Calculated properties

wurtzite-phase Al0.67Sc0.33N(0001) layer between two platinum (111) contacts held at the same potential, 8 cation planes, ordered alloy with zigzag chains of the minority cation, fcc Pt strained to the film, abrupt single-domain model, first metal plane of the top electrode replaced by Ta, polarization pointing away from the top interface
functional: PBEsol on r²SCAN+rVV10 geometries
remark: not checked against measurements; an electrode reconstructed
ΔΦ_Bn at the top interface vs. the unmodified interface: -0.96 eV

a shorted capacitor of polar (Pca21) Hf0.5Zr0.5O2 (001) between W(110) electrodes, 8 cation planes thick, ordered alloy, bcc W strained to fit the film, abrupt single-domain model, polarization counted from cubic fluorite, with Pt in place of the metal of the electrode's first plane at its top interface, polarized away from the top interface
functional: RPBE on r²SCAN+rVV10 geometries
remark: not checked against measurements; an electrode reconstructed
ΔΦ_Bn at the top interface vs. the unmodified interface: 0.65 eV